When Hf2B in P-3m1 is calculated with r2SCAN, the mass density is 11.26 g/cm3, the energy above the lowest-energy combination of other phases is 219 meV atom⁻¹, the energy of cohesion is 6.62 eV atom⁻¹ and the electronic DOS g(E_F) is 0.46 per eV per atom.
We ran r2SCAN on CoGaAl2 in P-3m1 and found that its mass density is 4.50 g/cm3, its energy above the lowest-energy combination of other phases is 153 meV atom⁻¹, its energy of cohesion is 3.86 eV atom⁻¹ and its electronic DOS g(E_F) is 0.37 per eV per atom.
We ran r2SCAN+rVV10 on ScMn3P3 in Cm and found that its mass density is 4.66 g/cm3, its energy above the lowest-energy combination of other phases is 87 meV atom⁻¹, its energy of cohesion is 4.43 eV atom⁻¹ and its electronic DOS g(E_F) is 0.47 per eV per atom.
When RuCsClO6 in P-1 is calculated with r2SCAN, the mass density is 3.11 g/cm3, the energy above the lowest-energy combination of other phases is 79 meV atom⁻¹ and the energy of cohesion is 3.65 eV atom⁻¹.
We ran r2SCAN+rVV10 on HfYLaO5 in P2_12_12_1 (no spin) and found that its mass density is 7.19 g/cm3 and its energy of cohesion is 7.55 eV atom⁻¹.
We ran r2SCAN on Mo3HfO6 in P-1 and found that its mass density is 7.98 g/cm3, its energy above the lowest-energy combination of other phases is 50 meV atom⁻¹, its energy of cohesion is 6.39 eV atom⁻¹ and its electronic DOS g(E_F) is 0.12 per eV per atom.
We ran r2SCAN on Ga2SrGeN4 in Cc and found that its mass density is 5.69 g/cm3 and its energy above the lowest-energy combination of other phases is 54 meV atom⁻¹.
When Mo2CrInO6 in R3 is calculated with r2SCAN+U, the mass density is 6.49 g/cm3 and the energy above the lowest-energy combination of other phases is 35 meV atom⁻¹.
When Y2Te2S in Pnma is calculated with r2SCAN+rVV10, the mass density is 5.70 g/cm3, the energy above the lowest-energy combination of other phases is 63 meV atom⁻¹ and the energy of cohesion is 5.22 eV atom⁻¹.
We ran r2SCAN on Ta6GeBi in P4/nmm and found that its mass density is 14.59 g/cm3, its energy above the lowest-energy combination of other phases is 88 meV atom⁻¹, its energy of cohesion is 6.82 eV atom⁻¹ and its electronic DOS g(E_F) is 0.73 per eV per atom.
We ran r2SCAN on InWCa3As5 in P-1 and found that its mass density is 5.35 g/cm3, its energy above the lowest-energy combination of other phases is 63 meV atom⁻¹ and its energy of cohesion is 3.91 eV atom⁻¹.
When TiGaO3 in Pca2_1 is calculated with r2SCAN+U, the mass density is 4.49 g/cm3 and the energy above the lowest-energy combination of other phases is 7 meV atom⁻¹.
We ran r2SCAN+U on Cr5Sc5HgF30 in Amm2 and found that its mass density is 3.36 g/cm3 and its energy above the lowest-energy combination of other phases is 44 meV atom⁻¹.
We ran r2SCAN+rVV10 on Al2Ca3As4 in C2/m and found that its mass density is 3.69 g/cm3, its energy above the lowest-energy combination of other phases is -26 meV atom⁻¹ and its energy of cohesion is 4.09 eV atom⁻¹. Measurements on Al2Ca3As4 (C2/c) find a density of 3.71 g/cm³ (X-ray density, X-ray diffraction).
When AlBe2PN4 in I-4 is calculated with r2SCAN, the mass density is 3.26 g/cm3, the energy above the lowest-energy combination of other phases is 19 meV atom⁻¹ and the energy of cohesion is 5.49 eV atom⁻¹.
We ran r2SCAN+rVV10 on ordered In0.5Ga1.5S3 in Pc and found that its mass density is 3.82 g/cm3, its energy above the lowest-energy combination of other phases is 20 meV atom⁻¹ and its energy of cohesion is 3.81 eV atom⁻¹.